Simulation summary

Crystal; Space group; Case; Theory; Remark; Result
bare Pt(111); -; one impact of a neutral 6.8 eV Xe atom, incident at 45° from the normal, on a line that passes 1.40 Å from Pt at the top and 1.12 Å from Pt at the top, slab at 0 K, depths below the host's highest atom, negative above it; r2SCAN molecular dynamics; one trajectory, not a mean; "projectile dNN (t = 128.4 fs) 2.29 Å; projectile dNN (t = 134.2 fs) 2.28 Å; projectile dNN (t = 191.9 fs) 2.67 Å; projectile dNN (t = 246.3 fs) 3.23 Å; projectile dNN (t = 300.4 fs) 4.01 Å; projectile dNN (t = 354.9 fs) 4.49 Å"
dissociation of MoO₂(NH₃)Cl* into MoO₂Cl* and NH₃* on Mo/N-terminated β-Mo₂N(001); -; -; r2SCAN+rVV10//rev-vdW-DF2; "this method puts whole depositions too far uphill; the program warned about an electronic state"; energy of reaction with all species adsorbed separately -0.03 eV
Nb3Al; Pm-3n; jump of one host Nb atom into a neighboring Nb vacancy, 2.59 Å jump with fractional vector 0.5, 0, 0; DFT (PBEsol); "not checked against measurements; the lattice has imaginary phonons in one or more functionals"; energy barrier Eb 0.32 eV
silicon (amorphous, hydrogenated, 10 at.% H, cell formula H₁₂Si₁₀₈); -; reaction Si-H + HF → Si-F + H2 of one molecule with one Si-H bond, for a typical Si–H bond of 1.5 Å, d(Si–H) = 1.50 Å and d(Si–Si) = 2.30, 2.30, 2.36 Å at the attacked Si, departing H coordinated to 1 Si; PBE0-D3(BJ) on r2SCAN+rVV10 geometries; a learned potential made the glass; "calculated supercell bandgap at the Γ point prior to insertion of the molecule 2.33 eV; calculated Γ-point band gap of the supercell in the pre-reaction complex 2.33 eV; calculated electronic gap of the cell at k = 0 in the transition state (TS) 2.32 eV; calculated Γ-point band gap of the product supercell 2.33 eV"
bare, unpassivated (101̄0) AlN; -; Cl atom (bonded to Al of the surface) of the adsorbed product of the step MoO2Cl2 → MoO2Cl* + Cl*, adsorbed at a surface density of 1.08 × 10¹⁴ per cm²; PBEsol ΔSCF on r2SCAN+rVV10 geometries; "its lab check passed, but had no case like this; the product may have lower forms"; Cl 2p3/2 BE (vs. E_vac of the adsorbate-free surface, one-point calibration to experiment) 203.64 eV
one Na atom on free-standing monolayer 1T-ZrS2 with two S vacancies, one in each face and as close as they can be; -; -; RPBE on r2SCAN+rVV10 geometries; "not checked against measurements; the empty opening is metastable"; through-sheet diffusion barrier from where the atom lands 2.02 eV
OH-terminated α-cristobalite SiO₂(101) (4.9 single silanols/nm²); -; "etch step (*O)2SiF2 + HCl(g) + H2O(g) → (*O)SiClF2 + *OH + H2O(g) (HCl breaking the Si-O back bond, with H2O as the proton's relay; once the site has reacted with 1 HF), 1.63 nm^2 surface supercell"; HSE06-D3(BJ)//r2SCAN+rVV10; not checked against measurements; "energy of reaction between the separated reactants and the separated products 0.30 eV; best-site net reaction energy including product desorption, relative to the separated reactants 0.02 eV; reaction energy from the separated reactants to the adsorbed products, before desorption -0.33 eV"
gas-phase dissociation InMe3(PH3) → InMe2(PH3) + CH3; -; -; B2GP-PLYP-D3(BJ)//ωB97X-D3(BJ); not checked against measurements; bond dissociation energy at 0 K 2.73 eV